Simulation summary

* tetragonal Ga2HfMg (space group P4/mmm): DFT (r2SCAN) average volume per atom 17.5 Å3/atom
* trigonal Sn2ZrS5Se (space group P3m1): HSE06+D3(BJ) average volume per atom 21.9 Å3/atom
* tetragonal AgCuCo4Ti6 (space group I4/mmm): EAM (force field) (remark: doubtful: it relaxed to a cell whose proportions differ from the given one's by over 8%) average volume per atom 15.0 Å3/atom
* monoclinic In3Y6PN2 (space group C2/m): DFT-PBEsol average volume per atom 22.1 Å3/atom
* triclinic ScSbS2 (space group P1): PET-MAD-S 1.6 (machine-learned potential) (remark: doubtful) average volume per atom 25.4 Å3/atom
* In4PAsSb2 (space group R3m): DFT (r2SCAN) average volume per atom 31.1 Å3/atom
* tetragonal Zn2PbBeS4 (space group I-42m): vdW-DF3-opt1 average volume per atom 20.3 Å3/atom
* Zr2Si3C4Ge (space group I-4m2): DFT-PBEsol average volume per atom 14.3 Å3/atom